DFT results

At the r²SCAN level, Mg5NbO6 in C2/m (remark: doubtful: a missing or small moment may come from starting with too little spin, or none) shows a mean distance d<sub>avg</sub> of the 6 nearest atoms from the Nb site of 2.234 angstrom.
At the r²SCAN level, NbSc<sub>4</sub>Te<sub>4</sub> in #12 shows a mean distance d<sub>avg</sub> of the 6 nearest atoms from the Nb site of 2.945 angstrom.
At the r2SCAN+D3(BJ) level, Nb<sub>3</sub>S<sub>3</sub>SeTe<sub>2</sub> in #8 shows a mean distance d<sub>avg</sub> of the 6 nearest atoms from the Nb site of 2.603 angstrom.
According to r²SCAN, HfNbSi2O7 in C2 has a mean distance d<sub>avg</sub> of the 6 nearest atoms from the Nb site of 2.179 angstrom.